Computed values

[r2SCAN+rVV10] melt-quenched amorphous tin silicon tungsten oxide (Si/(Sn+Si+W) = 0.17, W/(Sn+Si+W) = 0.11) (remark: a learned potential made the glass): dens. = 5.895 g/cm3, elastic modulus (E) = 103 GPa, ⟨CN_cation⟩ = 5.48, average bond distance = 1.991 Å, ΔE_f = -1.97 eV per atom
[r2SCAN meta-GGA] melt-quenched amorphous Mo-Ti-Si-N (17 at.% Ti, 12 at.% Si and 5 at.% N, balance Mo) (remark: a learned potential made the glass): dens. = 8.206 g/cm3, mean number of nearest neighbours = 12.3, average bond distance = 2.822 Å, ΔE_f = -0.0536 eV per atom
[r2SCAN meta-GGA] melt-quenched amorphous indium magnesium oxide (In₀.₉₂Mg₀.₀₈O₁.₄₆) (remark: a learned potential made the glass): ε(0) = 15.6
[r2SCAN+rVV10] melt-quenched amorphous silicon strontium oxide (Si₀.₉₂Sr₀.₀₈O₁.₉₂) (remark: a learned potential made the glass): dens. = 2.405 g/cm3, elastic modulus (E) = 65.2 GPa, ⟨CN_cation⟩ = 4.16, average bond distance = 1.735 Å, ΔE_f = -3.00 eV per atom
[r2SCAN meta-GGA] melt-quenched amorphous HZO (Hf:Zr = 54:46) (remark: a learned potential made the glass): ε(0) = 20.3
[r2SCAN+rVV10] melt-quenched amorphous SiCaON (21.9 at.% Si, 19.4 at.% Ca, 49.2 at.% O and 9.4 at.% N) (remark: a learned potential made the glass): dens. = 2.883 g/cm3, elastic modulus (E) = 92.4 GPa, ⟨CN_cation⟩ = 4.98, average bond distance = 2.080 Å, ΔE_f = -2.89 eV per atom
[r2SCAN with HSE06's shift] melt-quenched amorphous AlSiON (23.7 at.% Al, 15.2 at.% Si, 51.3 at.% O and 9.8 at.% N) (remark: a learned potential made the glass): computed Tauc gap energy E_T = 5.64 eV, index of refraction at 633 nm = 1.686
[r2SCAN meta-GGA] amorphous Fe62Co24P14 (remark: a learned potential made the glass): dens. = 7.543 g/cm3, mean number of nearest neighbours = 12.5, average bond distance = 2.562 Å, ΔE_f = -0.0667 eV per atom
[r2SCAN+rVV10] melt-quenched amorphous Se-Ge-Sb (29 at.% Ge and 5 at.% Sb, balance Se) (remark: a learned potential made the glass): dens. = 4.242 g/cm3, elastic modulus (E) = 16.4 GPa, mean number of nearest neighbours = 2.63, average bond distance = 2.409 Å, ΔE_f = -0.197 eV per atom
[r2SCAN with HSE06's shift] melt-quenched amorphous germanium tantalum zinc oxide (Ta/(Ge+Ta+Zn) = 0.15, Zn/(Ge+Ta+Zn) = 0.15) (remark: a learned potential made the glass): computed Tauc gap energy E_T = 4.62 eV, index of refraction at 633 nm = 1.776
[r2SCAN with HSE06's shift] melt-quenched amorphous SiBaAlON (22.8 at.% Si, 13.2 at.% Ba, 4 at.% Al, 50.4 at.% O and 9.6 at.% N) (remark: a learned potential made the glass): computed Tauc gap energy E_T = 5.22 eV, index of refraction at 633 nm = 1.698
[r2SCAN meta-GGA] a-Zr-Ni-P-B (28 at.% Ni, 25 at.% P and 13 at.% B, balance Zr) (remark: a learned potential made the glass): dens. = 6.367 g/cm3, mean number of nearest neighbours = 10.4, average bond distance = 2.669 Å, ΔE_f = -0.801 eV per atom